[HSE06] AsGaHNa (P63mc): energy at which optical absorption first reaches 10 per micrometre = 2.867 eV, reflectance at 589 nm = 24.27 %, refractive index at a wavelength of 589 nm = 2.942, extinction coefficient at 589 nm = 0.002, refractive index at a wavelength of 193 nm = 1.962, extinction coefficient at 193 nm = 1.787
[PBEsol] Al3Np (Pm-3m): average volume per atom = 19 A^3/atom
[PET-OMat-S (machine-learned potential)] CaCs2Mn2Te4 (C2/m) (remark: not the ground state): bulk modulus K = 18 GPa
[BEEF-vdW] Al3Cu2Rh (P4/mmm), keeping the Ru2RhAl3 lattice: average DOS within approximately ±0.2 eV of the Fermi level = 0.345 states/eV per atom
[LDA] Hf2S4Te2Zr (P-3m1): theoretical bandgap = 0.0 eV
[r2SCAN] NbSe4Y (C2/c), biaxially strained by +0.75% in the (100) plane: a = 8.153 angstrom, lattice parameter b = 14.26 angstrom, cell length c = 6.487 angstrom, mass density = 5.483 g/cm3, average nearest-neighbor distance = 2.580 angstrom, shortest center-to-vertex distance in the Se coordination polyhedron = 2.446 angstrom
[LDA] Zr3Ir2PdZnIn2 (Amm2): theoretical bandgap = 0.0 eV
[rSCAN] C6H8Br2N2Ni (P2/c) (remark: doubtful): directional harmonic mean hole mass ⟨1/m_h*⟩⁻¹ = 2.966 m_0
[HSE12] Al2HgNi3 (P4/mmm): theoretical bandgap = 0.0 eV
[RPA@r2SCAN] HfN3Sc2 (P-3m1): E_form = -2.0 eV per atom
[PET-OMAD-S (machine-learned potential)] PbSeTeZn (Cc): average volume per atom = 28 A^3/atom
[PBEsol] Al2InSb3 (Imm2): E_form = -0.1 eV per atom